bare amorphous HfO2, reaction RuCp2 → Ru(C5H5)* + C5H5* (RuCp2 = bis(cyclopentadienyl)ruthenium), 1.19 nm² cell, gas at 10 Pa
functional: transition-state theory on rev-vdW-DF2//r²SCAN+rVV10
remark: this method missed its lab check on sticking probabilities; an approximate top, which may be no true saddle; one patch of a glass that a learned potential made; the product can fall back, so it assumes a further step that takes 1 s
log10 of the site-normalised net rate (s⁻¹) at 150 °C, parallel reactions not considered: -11.3
log10 of the site-normalised net rate (s⁻¹) at 250 °C, parallel reactions not considered: -9.9
log10 of the site-normalised net rate (s⁻¹) at 350 °C, parallel reactions not considered: -10.3
log10 of the site-normalised net rate (s⁻¹) at 450 °C, parallel reactions not considered: -10.7